Simulation summary

## ordered Mg0.5Zn0.5La2 [#123], neutral vacancy on the Mg sublattice (V_Mg), supercell size: 24 atoms, reference: pure elements
r²SCAN results
formation enthalpy: 1.1 eV

## Hf1 Pt6 Sc1 [#123], neutral H interstitial defect (H_i), supercell size: 32 atoms, reference: pure elements
PET-OMat-S (machine-learned potential) results
formation enthalpy: 0.4 eV

## Ir1 K1 Li6 O6 [#166], neutral vacancy on the O sublattice (V_O), supercell size: 28 atoms, reference: pure elements
SevenNet-0 (machine-learned potential) results
formation enthalpy: 3.0 eV

## Al4 As8 Ga1 In3 [#6], neutral vacancy on the Al sublattice (V_Al) (site 1 of 4), supercell size: 32 atoms, reference: pure elements
PET-OMat-S (machine-learned potential) results
formation enthalpy: 3.5 eV

## Pb5 S1 Se3 Te1 [#107], neutral vacancy on the Pb sublattice (V_Pb) (next to 1 S and 5 Se), supercell size: 30 atoms, reference: pure elements
r²SCAN results
formation enthalpy: 2.5 eV

## Zr2Ni4GaSb [P-3m1], neutral Sb vacancy, 32-atom cell, from the pure elements
DFT-LDA results
remark: doubtful: it includes the strain energy of another functional's geometry
formation enthalpy: 3.6 eV

## C1 N4 Ti8 [#166], neutral vacancy on the Ti sublattice (V_Ti) (3-fold site), supercell size: 26 atoms, reference: pure elements
rMS-RPBEl results
remark: doubtful: it includes the strain energy of another functional's geometry
formation enthalpy: 2.8 eV

## In3Al3As4Sb2 [C222], neutral Sb vacancy, 24-atom cell, from the pure elements
GGA-PBEsol results
formation enthalpy: 2.4 eV